Simulation summary

Within rev-vdW-DF2//r2SCAN+rVV10, the reaction ZrCl3* + F* + HCl(g) → ZrCl4* + HF(g) at the added Zr atom (originally bonded to 6 F) on β-ZrF4(100) with one added ZrF4 unit (in-plane supercell area: 1.54 nm2) (remark: not checked against measurements; a state may be metastable) is found to have a reaction energy ΔE for taking up the ligand of 0.37 eV.